When 3C-SiC (space group F-43m) doped with 1.5×10²¹ cm⁻³ Pb occupying 3.12% of the C sites (periodic array of neutral dopants, at the undoped r2SCAN lattice, no spin-orbit coupling) is calculated with LAK on r²SCAN geometries (remark: not checked against measurements; the valence band edge is ill-defined), the calculated mean energy of the Pb p level in the gap above the valence band edge is 0.98 eV, the calculated minimum energy of the Pb p in-gap band above the VBM is 0.62 eV, the calculated top of the Pb p level in the gap, above the valence band edge is 1.27 eV, the occupancy of the Pb p level in the band gap is 100 % and the Pb p gap level, fraction on Pb is 32 %.

We ran TASK on r²SCAN geometries on Pb-substituted 3C-SiC (F-43m, 1.56% of the C sublattice, dopant concentration 7.6×10²⁰ cm⁻³) (periodic array of neutral dopants, at the undoped r2SCAN lattice, no spin-orbit coupling) (remark: not checked against measurements) and found that its calculated mean energy of the Pb p level in the gap above the valence band edge is 1.12 eV, its calculated minimum energy of the Pb p in-gap band above the VBM is 0.72 eV, its calculated top of the Pb p level in the gap, above the valence band edge is 1.43 eV, its occupancy of the Pb p level in the band gap is 100 % and its Pb p gap level, fraction on Pb is 32 %.